{"formula": "HfZr2N3", "sg": "I4/mmm", "case": "(110) surface, 9.1 Å film", "xc": "DFT (PBE)", "remark": "doubtful: it includes the strain energy of another functional's geometry", "surface energy γ [J m⁻²]": 1.50}
{"formula": "AgLiS", "sg": "F-43m", "xc": "PBE+D3", "incompressibility [GPa]": 58}
{"formula": "rock-salt AgCl (001) surface", "case": "11.2-Å-thick slab", "measured": "bulk AgCl (Fm-3m): band gap = 3.25 eV (indirect)", "xc": "PBE0@PBE", "calculated VBM–CBM gap [eV]": 3.38}
{"formula": "L21 ScCu2In", "xc": "DFT (PBEsol)", "density of states N(E) averaged over approximately E_F ± 0.2 eV [states/eV per atom]": 0.359, "mean carrier speed at the Fermi energy [10⁵ m/s]": 6.011}